DFT results

- MgSn, slab model of the (100) surface, ~11 Å thick, indexed on the ordered crystal's axes: PBEsol+D3(BJ) density of states within about 0.2 eV of the Fermi level 0.432 states/eV per atom
- InGa<sub>3</sub>S<sub>4</sub> in P3m1, Pb incorporated on the In sublattice, 1 of 4 replaced: PBE+D3(BJ) lattice constant a 3.672 Å, lattice constant c 15.64 Å, mean distance from the doped site to its 4 nearest neighbours 2.688 Å, change in volume per atom 1.233 %
- Fe<sub>2</sub>SSe in P4mm, freestanding sheet, 1-layer-thick film: PET-OMat-S (machine-learned potential) (remark: doubtful: it includes the strain energy of another functional's geometry) formation energy -0.40 eV/atom
- delafossite CuInO<sub>2</sub>(10-10), d<sub>slab</sub> = 4.8 Å: PBE work function 5.51 eV